Calculated properties

monoclinic ZrO$_2$ (space group P2$_1$/c, monoclinic), zinc replacing zirconium, net magnetization 0 μB (q = 0), 1 μB (q = -1)
functional: DFT-r2SCAN
remark: one charge is never the lowest (negative U); one vibration describes it poorly; from an extrapolated curve; such barriers missed their lab check, and real ones can be far lower
ΔE$_b$ for electron capture, q = 0 (classical, from potential energy curves along the configuration coordinate): 0.02 eV
nonradiative electron capture barrier in the Marcus approximation, charge state 0 before capture: 0.00 eV

α-quartz SiO$_2$, complex of magnesium replacing silicon and hafnium replacing silicon, charge -1, spin 1/2, about C1 symmetry, nucleus: Hf with 5 O at 1.92 to 2.39 Å, part of the defect, 2.01 Å from the atom with the most spin
functional: r2SCAN on HSE06 geometries
remark: HSE06, which gave the structure, may spread the hole too far
spin-up minus spin-down electron count in the atom's Voronoi cell: -0.004 electrons

cubic ZnS, arsenic at an interstitial site
functional: DFT-r2SCAN
remark: the guest may have taken a host atom's site
nearest-neighbour As–S distance, charge state +3: 2.27 Å

wurtzite ZnO (space group P63mc), Ga on Zn's site next to N on O's site, charge +1, spin 1/2, about Cs symmetry, nucleus: Ga with 3 O at 1.87 to 1.88 Å and 1 N at 1.89 Å, part of the defect, 1.89 Å from the atom with the most spin
functional: DFT-HSE06
remark: the isotropic part lacks core polarization
isotropic hyperfine parameter a(⁶⁹Ga): -115 MHz
anisotropic part (A∥ − a$_{iso}$)/2 of the ⁶⁹Ga hyperfine interaction: 2.34 MHz

amorphous indium-zinc oxide (2:1 In:Zn), In atom (bonded to 6 O at 2.12 to 2.47 Å), pristine structure from quench run 8
functional: r2SCAN with semicore states
remark: such values missed their lab check, which had only other elements; a learned potential made the glass
indium-115 quadrupolar coupling C_Q: 307 MHz

interstitial B atom diffusing along the (011) twin boundary of MnP-prototype NiSi
functional: RPBE
remark: not checked against measurements
migration barrier E$_m$, [100] direction: 0.92 eV
migration barrier E$_m$, [01$\bar{1}$] direction: 0.52 eV
lowest-direction migration energy relative to bulk: -0.26 eV
migration barrier in the easiest direction minus the bulk's, plus the segregation energy: -0.72 eV

amorphous In-Ga-Zn oxide (In:Ga:Zn = 1:4:1), O atom (bonded to 3 Ga; 2.85 Å from the defect) (the lower in coupling of 2 such) at an O vacancy holding one H (charge +1; as H on metal; the missing O was bonded to 3 Ga; nearest metals Ga at 1.7 Å, Ga at 1.9 Å, Ga at 2.4 Å, Ga at 3.6 Å and Ga at 3.8 Å)
functional: LAK on r2SCAN geometries
remark: such values missed their lab check; a learned potential made the glass
C_Q(¹⁷O): 3.38 MHz

(0001)-oriented β-Si$_3$N$_4$ with 6.0 NH$_2$ and 6.0 NH surface species per nm², band of the bend of CH bonded to two C and Hf (the 4th highest in wavenumber of 5 such; 5 modes per cell) at the reacting site after the step N-H* + Hf(MeCp)2Me(OMe) → N-Hf(MeCp)2(OMe)* + CH4, 1.5 nm² surface cell
functional: DFT-PBEsol
remark: not checked against measurements; the product may have lower forms
integrated IR absorption intensity per cell, polarised along the surface normal: 18 km/mol

amorphous In$_2$O$_3$, O atom (bonded to 4 In at 2.05 to 2.28 Å), pristine structure from quench run 5
functional: r2SCAN with semicore states
remark: such values missed their lab check; a learned potential made the glass
C_Q(¹⁷O): 2.60 MHz

amorphous indium-zinc oxide (1:1 In:Zn), O atom (bonded to 1 In and 2 Zn; 3.68 Å from the defect) at interstitial H (charge +1; as a hydroxyl; nearest metals Zn at 2.5 Å, Zn at 2.6 Å, Zn at 2.6 Å, In at 2.6 Å and In at 2.8 Å)
functional: HSE06 on r2SCAN geometries
remark: such values missed their lab check; a learned potential made the glass; the sign means little, as η is near 1
C_Q(¹⁷O): 4.38 MHz

A-La$_2$O$_3$, complex of zirconium replacing lanthanum and nitrogen replacing oxygen, charge +1, spin 1/2, on the O site with 6 La at a mean 2.73 Å, about C1 symmetry, nucleus: La with 7 O at 2.35 to 2.79 Å, 4.85 Å from the atom with the most spin
functional: DFT-HSE06
remark: this charge is never the stable one; the isotropic part lacks core polarization
A$_{iso}$(¹³⁹La): 9.49 MHz
anisotropic ¹³⁹La hyperfine coupling constant b (A∥ = a + 2b): 1.43 MHz

4H-SiC (space group P63mc), Ga on Si's site next to Mg on Si's site, in its lowest form at each charge
functional: DFT-r2SCAN
remark: not checked against measurements
Ω$_{rel}$ at q = 0: 11.5 Å3
slope of the defect formation energy versus biaxial strain in the (001) plane (tensile positive) for charge state 0: -334 meV/%
strain derivative of the defect formation energy for uniaxial stress along [100] (tensile strain positive), charge state 0, minimum over defect orientations: -136 meV/%
strain derivative of the defect formation energy for uniaxial stress along [100] (tensile strain positive), charge state 0, maximum over defect orientations: -130 meV/%

hydroxylated monoclinic HfO$_2$($\bar{1}$11) surface (2.3 terminal OH/nm², 2.3 bridging OH/nm²), O atom (bonded to C and Ti, and to Hf of the surface; one of 2 alike) of intact adsorbed Ti(OiPr)4, at a coverage of 0.57/nm²
functional: PBEsol ΔSCF on r2SCAN+rVV10 geometries
remark: its lab check passed, but had no case like this
O 1s binding energy (referenced to the vacuum level of the adsorbate-free surface, calibrated to one measured line): 536.21 eV
O 1s relative binding energy (substrate line set to zero): 0.86 eV

BH$_2$I(ads) → BH$_2$(ads) + I(ads) on the Mo(111) surface
functional: harmonic transition-state theory on r2SCAN+rVV10//rev-vdW-DF2
remark: the same calculation in rev-vdW-DF2 missed its lab check on barriers; no saddle was found on the path
log10 k$_{fwd}$ (s⁻¹) at 200 °C: 12.8
log10 k$_{fwd}$ (s⁻¹) at 300 °C: 13.0
log10 k$_{fwd}$ (s⁻¹) at 400 °C: 13.1
log10 of the reactive sticking probability at 300 °C: 0.0

low-k organosilicate glass (SiCOH) with a 1:1 CH3:Si ratio (Si$_{22}$C$_{22}$O$_{33}$H$_{66}$ supercell), one NO molecule, at the bottleneck of one simulation cell, centered 1.91 Å from the nearest atom of the unperturbed glass, shortest guest–host contact O···H 2.50 Å
functional: r2SCAN on r2SCAN+rVV10 geometries
remark: not checked against measurements; the glass is a bond-switching model; the search can miss sites where the gas takes an electron or reacts; the top is approximate, as no saddle converged
percolation barrier for permeation through the glass, measured from the free gas: 0.17 eV
diffusion activation energy E$_D$ (maximum along the most favourable pathway through the glass, measured from the most stable site): 0.26 eV

the reaction C2H4* → 2 CH2* on Al-terminated D023-ZrAl3(110)
functional: optB88-vdW//rev-vdW-DF2
remark: the same calculation in rev-vdW-DF2 missed its lab check
activation energy (E$_a$) relative to the adsorbed reactant state: 1.71 eV
saddle-point energy with respect to the gaseous reactant: 0.64 eV